DFT results

crystal	space group	system	method	remark	result
orthorhombic In2Co	No. 70	uniaxial [001] strain of -0.75%	MACE-MPA-0 (machine-learned potential)	-	E_strain 0.456 meV atom⁻¹; uniaxial stress (tension positive) -1.061 GPa
orthorhombic NiCoSi2	No. 26	+1% biaxial strain parallel to (001), zero out-of-plane strain	GFN1-xTB (tight binding)	-	E_strain 2.145 meV atom⁻¹; mean in-plane normal stress in the tension-positive convention 2.439 GPa
paraelectric Al2BaO4	-	uniaxial [0001] strain of -1.2%	rigid-ion Morse (force field)	-	E_strain 1.129 meV atom⁻¹; uniaxial stress (tension positive) -2.033 GPa
tetragonal NiCs2BrCl5	No. 107	+1.2% isotropic strain within the (001) plane	PET-OMat-S (machine-learned potential)	-	E_strain 0.467 meV atom⁻¹; mean in-plane normal stress in the tension-positive convention 0.193 GPa
tetragonal Zn2MgO3	No. 119	-1% isotropic strain within the (110) plane	rigid-ion Morse (force field)	-	E_strain 0.573 meV atom⁻¹; mean in-plane normal stress in the tension-positive convention -0.793 GPa
wurtzite-stannite CdCu2GeS4	-	-1% isotropic strain within the (010) plane	r²SCAN	-	E_strain 1.802 meV atom⁻¹; mean in-plane normal stress in the tension-positive convention -1.315 GPa
Sr2MgH6	P-3m1	+1% uniaxial strain along [11-20]	PET-MAD-S 1.6+D3(BJ) (machine-learned potential)	-	E_strain 0.324 meV atom⁻¹; uniaxial stress (tension positive) 0.876 GPa
monoclinic GeSbTe3	No. 11	[010], [100] shear strain component = +1.5%	rev-vdW-DF2	-	E_strain 0.210 meV atom⁻¹; τ 0.157 GPa
monoclinic SO3	No. 14	uniaxial [001] strain of +2%	SevenNet-0+D3(BJ) (machine-learned potential)	-	E_strain 0.337 meV atom⁻¹; uniaxial stress (tension positive) 0.435 GPa
AgF2H	R-3m	+2% biaxial strain in the (0001) plane	LDA	-	E_strain 0.981 meV atom⁻¹; mean in-plane normal stress in the tension-positive convention 0.627 GPa
Ti3Te4	R-3	+1% biaxial strain in the (0001) plane	GGA-PBEsol	-	E_strain 0.390 meV atom⁻¹; mean in-plane normal stress in the tension-positive convention 0.255 GPa
PbSnSe2	Amm2	+1% uniaxial strain along [010]	LDA	-	E_strain 0.496 meV atom⁻¹; uniaxial stress (tension positive) 0.610 GPa
orthorhombic H3GaNF3	No. 39	+1.5% isotropic strain within the (010) plane	PET-OMat-S+D3(BJ) (machine-learned potential)	-	E_strain 0.975 meV atom⁻¹; mean in-plane normal stress in the tension-positive convention 1.064 GPa
tetragonal Al3Ni2	No. 139	uniaxial [100] strain of -1.2%	PET-OMat-S (machine-learned potential)	-	E_strain 0.246 meV atom⁻¹; uniaxial stress (tension positive) -0.510 GPa
CdHgSeTe	Pmm2	+1% biaxial strain in the (010) plane	LAK	-	E_strain 1.373 meV atom⁻¹; mean in-plane normal stress in the tension-positive convention 0.664 GPa
orthorhombic Pt2Ni3Co5	No. 38	[010], [001] shear strain component = +4.5%	PET-OMat-S (machine-learned potential)	-	E_strain 6.992 meV atom⁻¹; τ 4.111 GPa
Hg2TeS	P1	+2.4% uniaxial strain along [100]	GGA-PBEsol	-	E_strain 0.983 meV atom⁻¹; uniaxial stress (tension positive) 0.499 GPa
ScGeBiTe4	-	free-standing 2D crystal, strained +0.75% along both in-plane axes	MACE-MPA-0 (machine-learned potential)	-	E_strain 0.669 meV atom⁻¹; mean in-plane stress (σxx + σyy)/2 (negative in compression) 0.622 N/m
tetragonal In3NiMn2	No. 123	+3% biaxial strain parallel to (110), zero out-of-plane strain	SevenNet-0 (machine-learned potential)	-	E_strain 14.49 meV atom⁻¹; mean in-plane normal stress in the tension-positive convention 4.120 GPa
tetragonal Mn2VSi	No. 123	-1.5% isotropic strain within the (001) plane	CHGNet 0.3.0 (machine-learned potential)	doubtful: it relaxed to a cell whose proportions differ from the given one's by over 8%	E_strain 1.260 meV atom⁻¹; mean in-plane normal stress in the tension-positive convention -1.141 GPa
Mg4Zn3O7	R-3m	-1% biaxial strain in the (0001) plane	MACE-MPA-0+D3(BJ) (machine-learned potential)	-	E_strain 2.158 meV atom⁻¹; mean in-plane normal stress in the tension-positive convention -3.642 GPa
orthorhombic Al2In2PAs3	No. 35	-3% isotropic strain within the (001) plane	MACE-MPA-0 (machine-learned potential)	-	E_strain 11.22 meV atom⁻¹; mean in-plane normal stress in the tension-positive convention -2.465 GPa
PbSnSeTe	P4mm	+3% uniaxial strain along [001], other dimensions held	GGA-PBEsol	doubtful	E_strain 5.534 meV atom⁻¹
monoclinic SnGe5SeTe5	No. 8	under uniaxial strain of +3% in the [001] direction, other dimensions fixed	PET-OMat-S (machine-learned potential)	-	E_strain 5.143 meV atom⁻¹; uniaxial stress (tension positive) 1.866 GPa